{"formula": "BiHfSrKO6", "sg": "F-43m, cubic", "case": "+2.25% biaxial strain in the (001) plane", "xc": "LDA", "orientationally averaged effective hole mass (harmonic average) [m0]": 1.374}
{"formula": "K5NaSe3", "sg": "P-62m", "xc": "PBE", "ΔHf [eV atom⁻¹]": -0.93}
{"formula": "Al2CoRh", "sg": "P4/mmm, tetragonal", "case": "+1.5% uniaxial strain along [100], other dimensions held", "xc": "LDA", "DOS near EF (about ±0.2 eV) [states/eV per atom]": 0.406, "average electron speed at the Fermi level [10⁵ m/s]": 3.615}
{"formula": "Sr2HfTiO6", "sg": "Pmm2", "case": "-3% biaxial strain in the (100) plane", "xc": "PET-OMat-S (machine-learned potential)", "strain energy Es [meV atom⁻¹]": 25.08, "mean biaxial stress (tension positive) [GPa]": -10.97}
{"formula": "YSc2InN4", "sg": "I-4m2", "case": "-3% uniaxial strain along [001]", "xc": "PBE", "calculated Eg [eV]": 0.63}
{"formula": "NiCdCl4", "case": "sheet", "xc": "PBE+U", "calculated Eg [eV]": 2.97}
{"formula": "Al6TaTi", "sg": "P4/mmm, tetragonal", "xc": "PET-OMat-S (machine-learned potential)", "lowest zone-centre optic mode frequency (negative when imaginary) [cm⁻¹]": 130.1}
{"formula": "K2TeCl3Br3", "sg": "R3m", "xc": "r²SCAN+rVV10", "remark": "doubtful", "conduction-band effective mass [m0]": 0.44}